Ag3CuSn2 [Immm, No. 71], (010) facet, t_film = 4.2 Å | r2SCAN meta-GGA | workfunction 4.08 eV
cubic indium phosphide [F-43m, No. 216], neutral missing phosphorus atom, supercell of 32 atoms | HSE06 hybrid DFT (remark: doubtful: the step to a band edge, which was taken from another method's bands, may not hold here) | theoretical widest DOS gap near the Fermi level EF 1.269 eV; vs experimental value: InP (F-43m): band gap = 1.3 eV (p-type)
TaNbRu2 [P4/mmm, No. 123], zirconium replacing tantalum, 1 of 8 replaced | DFT (PBE) | energy of substitution -0.24 eV
Cs4Tl3InI8 [P-3m1] | DFT (PBE) | incompressibility 12 GPa
GdYN2 [P4/mmm, No. 123], (110) facet, t_film = 7.3 Å | DFT (PBEsol) | workfunction 2.89 eV
rock-salt tin telluride, (001) facet, t_film = 9.6 Å | DFT (PBE) | surface energy 0.20 J/m^2
In2GaSe3 [P1, No. 1] | PBE+D3(BJ) | theoretical widest DOS gap near the Fermi level EF 0.422 eV | theoretical HOMO-LUMO gap 0.422 eV
CaCdF4 [R-3m, No. 166], (11-20) facet, t_film = 7.6 Å | DFT (PBEsol) | electron affinity χ 3.00 eV
L21 TiRu2Al, lithium replacing ruthenium, 1 of 16 replaced | DFT (PBEsol) (remark: doubtful) | electronic density of states near the Fermi level (within about 0.4 eV) 0.632 states/eV per atom
Ga10P8SbAs [Pm] | GFN1-xTB (tight binding) | polycrystalline longitudinal sound velocity 5.274 km/s | aggregate shear-wave velocity VS 2.949 km/s | Debye temperature ΘD from the average sound velocity 342.5 K
BN (boron nitride) [P-6m2, No. 187], carbon replacing nitrogen (site 1 of 2), 12.5% C doping | r2SCAN+rVV10 | net spin magnetization integrated over the cell 1 μ_B | largest local magnetic moment (spin contribution) 0.305 μ_B
Ta2MoCo [Fm-3m, No. 225], (110) facet, t_film = 4.5 Å | DFT-LDA | electronic density of states near the Fermi level (within about 0.2 eV) 1.308 states/eV per atom | largest local magnetic moment (spin contribution) 0.002 μ_B